Simulation summary

1. HoErAg2Se4 (Cmm2): r²SCAN V/N 24.1 A^3/atom